First-principles data

Compound & Symmetry & Functional & Result \\
\hline
AuGaSe2 & I-42m, no. 121 & r2SCAN+rVV10 & Au-projected mean phonon frequency 83 1/cm; Ga-projected mean phonon frequency 154 1/cm; Se-projected mean phonon frequency 157 1/cm \\
BaC2Ni & Amm2, no. 38 & r2SCAN meta-GGA & Ba-projected mean phonon frequency 99 1/cm; Ni-projected mean phonon frequency 196 1/cm; C-projected mean phonon frequency 588 1/cm \\
SbP5 & Cm & r2SCAN+rVV10 & Sb-projected mean phonon frequency 111 1/cm; P-projected mean phonon frequency 278 1/cm \\
β-AuSe & - & r2SCAN+rVV10 & ⟨ωph⟩ 131 1/cm; θD (from mean phonon frequency) 252 K; max. phononic bandgap width 34 1/cm; vibrational energy at 0 K 24.4 meV atom⁻¹; specific heat cv at 298 K 0.173 J/g·K \\